compound	symmetry	method	maximum TSM electromechanical coupling k² [%]	largest thin-film piezoelectric coefficient e31,f [C m⁻²]	maximum harvesting FOM (e31,f)²/(ε_0ε_r) [GPa]
Mg₃Te₂Se	Cc	r2SCAN+rVV10 and r2SCAN	2.4	0.19	0.6
AgCuSc₂O₄	P-6m2	r2SCAN	0.0	0.03	0.01
Y2Ag2Te3S	Cm	r2SCAN+rVV10 and r2SCAN	1.9	0.43	1.2
Mg₂SnSiP₄	I-4	r2SCAN	0.7	0.19	0.4
HgZnS2	P-4m2	r2SCAN	8.4	0.69	3.4
TaMnRuSn	F-43m	r2SCAN	0.4	0.55	0.58
LiZnN	F-43m	r2SCAN	1.0	0.37	1.1
Na5WO4N	Cmc21	r2SCAN	1.0	0.28	0.82
YFeSbO6	P312	r2SCAN+U and PBEsol+U	1.6	0.63	2.4
SrCa₃Hf₄O₁₂	Pm	r2SCAN	0.2	0.30	0.36
MgHgSe2	I-42d	r2SCAN+rVV10 and r2SCAN	3.4	0.32	0.89
Mg2Cd2Te3Se	C2	r2SCAN+rVV10 and r2SCAN	1.6	0.18	0.4
MoO(PO₄)	Cc	r2SCAN+U and HSE06	22.5	1.40	17.7
C4H4Li2O6	C2221	r2SCAN+rVV10 and r2SCAN	0.4	0.09	0.21
Ba₃Ge₆O₉N₄	P3	r2SCAN	1.5	0.34	1.2
monoclinic Cu2SiS3	Cc	r2SCAN	0.3	0.11	0.14
Ti₂Ru₃Sb₂	R3m	r2SCAN	1.9	1.49	5.0
RhSi₃P₃	P2₁	r2SCAN	0.0	0.10	0.06
rubidium iodate	R3m	r2SCAN	28.3	0.28	0.81
Bi₂CuMnO₆	C2	r2SCAN+U and HSE06	8.4	2.49	16.1
ordered ZrSe₁.₅S₀.₅	Pmn2₁	r2SCAN+rVV10 and r2SCAN	0.2	0.11	0.05
KLiSi₂O₅	P2₁	r2SCAN	1.2	0.19	0.59
Cd₂OS	Cmc2₁	r2SCAN	28.7	1.61	19.2
ordered Cd₀.₈Zn₀.₂S	R3m	r2SCAN	2.8	0.31	1.2
CuZn₂AlTe₄	I-42m	r2SCAN+rVV10 and r2SCAN	0.0	0.04	0
MnIn₂GaO₆	P1	r2SCAN+U and HSE06	4.7	0.83	5.1
Ba₃Ho₄O₉	R32	r2SCAN	0.1	0.23	0.3
Mg₄B₆O₁₂S	I-43m	r2SCAN	2.6	0.44	2.8
half-Heusler TiCoAs	-	r2SCAN	1.7	0.72	2.1
ZnInGaSe2S2	P1	r2SCAN	1.6	0.21	0.5
Zn₃InAlO₆	R3m	r2SCAN	0.7	0.26	0.8
Mg(IO3)2	P21	r2SCAN	29.3	0.28	0.9